compound  space group  theory  mean electron effective mass [m_e]
RhTeCl  C2/m  DFT (r2SCAN)  0.54
MoAsTeSe  P3̄m1  r²SCAN+D4  0.96
Li₅PaO₅  C2/m  DFT (r2SCAN)  3.31
In₂S₃  R3m  DFT (r2SCAN)  0.19
RbCa₂Ta₃O₁₀  P4/mmm  DFT (r2SCAN)  0.45
Na₂HgO₂  I4/mmm  r²SCAN+rVV10  0.67
Al₂Te₅  C2/m  DFT (r2SCAN)  0.44
B₃AsP₂  R3m  DFT (r2SCAN)  0.35
Bi₂CdS₄  Fd3̄m  DFT-PBE  0.18
Hg₂InSe₃I  P2₁  r²SCAN+rVV10  0.14
Rb₂NaTlBr₆  Fm3̄m  r²SCAN+rVV10  0.32
Ga₄Al₂O₉  C2/m  DFT (r2SCAN)  0.34